* BaZnSnSe₄ (space group P4/nbm, #125): r²SCAN formation energy -1.15 eV/atom
* FeBi (space group P1̄, #2): r2SCAN+rVV10 formation energy 0.05 eV/atom
* Mn₃InAl₅ (space group P4/nmm, #129): r²SCAN formation energy -0.23 eV/atom
* CaY₂Ag₂O₅ (space group P2₁/c, #14): r²SCAN formation energy -2.62 eV/atom
* FeSi-type TcSi: r²SCAN formation energy -0.52 eV/atom
* Al₂Ge (space group Pmma, #51): r²SCAN formation energy 0.08 eV/atom
* Pb₂Ni₂O₇ (space group Fd3̄m, #227): r²SCAN formation energy -0.94 eV/atom
* Sc8MnRh7 (space group Pm-3m): r²SCAN formation energy -0.93 eV/atom